DFT results

one yttrium atom on free-standing monolayer 1H-MoTe2 with oxygen in place of one tellurium of the upper face, at the saddle point for penetration through the sheet; r²SCAN+rVV10; z (mid-plane of the sheet = 0) -3.74 Å; QB(Y) 1.56 e; Hirshfeld magnetic moment of Y 0.27 μ_B; net spin moment 3 μ_B; shortest Y–Te interatomic distance 2.69 Å; E_def(sheet) 3.00 eV
one zirconium atom on free-standing monolayer 1H-WS2 with oxygen in place of one sulfur of the upper face, at the saddle point for penetration through the sheet; r²SCAN+rVV10; z (mid-plane of the sheet = 0) -0.76 Å; QB(Zr) 1.76 e; Hirshfeld magnetic moment of Zr 0.00 μ_B; net spin moment 0.0 μ_B; shortest Zr–O interatomic distance 2.04 Å; shortest Zr–S interatomic distance 2.36 Å
free-standing monolayer 1T-PtSe2 with one Pt vacancy and one adsorbed Zr atom, at the saddle point for penetration through the sheet; r²SCAN+rVV10; z (mid-plane of the sheet = 0) -0.07 Å; QB(Zr) 1.92 e; Hirshfeld magnetic moment of Zr 0.04 μ_B; net spin moment 0.0 μ_B; shortest Zr–Se interatomic distance 2.48 Å; shortest Zr–Pt interatomic distance 2.55 Å
Zr adatom on a free-standing 1T-ZrS2 monolayer containing a single top-layer S vacancy, adsorption from the upper side, relaxed; r²SCAN+rVV10 (remark: this method missed its lab check); z (mid-plane of the sheet = 0) 2.33 Å
one Sc atom on a free-standing trigonal-prismatic (1H) WSe2 monolayer missing two adjacent Se atoms from its upper face, relaxed adsorption configuration, approached from below; r²SCAN+rVV10 (remark: this method missed its lab check); z (mid-plane of the sheet = 0) -3.24 Å
one Pb atom on free-standing monolayer GaS with one S vacancy in the upper face, at the transition state for passing through; r²SCAN+rVV10; z (mid-plane of the sheet = 0) -0.61 Å; QB(Pb) 0.78 e; Hirshfeld magnetic moment of Pb 0.00 μ_B; net spin moment 0.0 μ_B; shortest Pb–Ga interatomic distance 2.67 Å; shortest Pb–S interatomic distance 2.67 Å
one Cd atom on free-standing monolayer 1T-PtS2 with one S vacancy in the upper face, where it lands from below; r²SCAN+rVV10 (remark: this method missed its lab check); z (mid-plane of the sheet = 0) -3.25 Å
one cesium atom on free-standing monolayer 1H-TaS2 with oxygen in place of one sulfur of the upper face, relaxed adsorption configuration, approached from below; rev-vdW-DF2 (remark: the same calculation in r2SCAN+rVV10 missed its lab check); z (mid-plane of the sheet = 0) -4.30 Å
single Se atom on free-standing 1H-MoS2 (monolayer), O_S substitutional defect on the upper face, at the transition state for permeation; r²SCAN+rVV10 (remark: bonds of the sheet break open; new bonds form within the sheet); perpendicular height above the median plane of the sheet 0.23 Å; Bader effective charge of Se 0.03 e; m_Se within the PAW augmentation sphere 0.00 μ_B; shortest guest–sheet Se–S distance 2.27 Å; shortest guest–sheet Se–Mo distance 2.39 Å; maximal single-atom displacement in the host sheet 1.59 Å
Re adatom on free-standing 1H-WSe2 monolayer with a WSe_3 vacancy cut from the upper face, one W removed with three of its Se neighbours, adsorption from the upper side, relaxed; r²SCAN+rVV10 (remark: this method missed its lab check); z (mid-plane of the sheet = 0) -0.14 Å
isolated Nb atom on free-standing monolayer h-BN with a 55-77 Stone-Wales defect, at the site with the largest binding energy; r²SCAN+rVV10 (remark: the atom heals the defect); z (mid-plane of the sheet = 0) 2.37 Å; QB(Nb) 0.21 e; Hirshfeld magnetic moment of Nb 4.32 μ_B; net spin moment 5 μ_B; shortest Nb–N interatomic distance 2.34 Å
one B atom on free-standing monolayer h-BN with a 21.8° tilt boundary of pentagons and heptagons, with B-B bonds, incident from below and resting where it lands, relaxed defect with inequivalent faces; r²SCAN+rVV10 (remark: bonds of the sheet break open); perpendicular height above the median plane of the sheet -0.90 Å; Bader effective charge of B 0.59 e; m_B within the PAW augmentation sphere 0.34 μ_B; shortest guest–sheet B–N distance 1.40 Å; shortest distance from the guest B to the sheet's B 1.61 Å; maximal single-atom displacement in the host sheet 0.82 Å